Simulation summary

TiSi2C3 (space group P3m1), -1.5% biaxial strain in the (0001) plane; PET-OMat-S (machine-learned potential); strain energy: 6.989 meV/atom; mean in-plane stress (negative in compression): -6.811 GPa